First-principles data

Task: estimate the r²SCAN result for HfTiSi2 in P21/m (remark: doubtful: the average over energy may be far from the value at the Fermi level itself, and can even change the other way).
Answer: mean density of states in a window of roughly ±0.4 eV centred on E$_{F}$ 0.334 states/eV per atom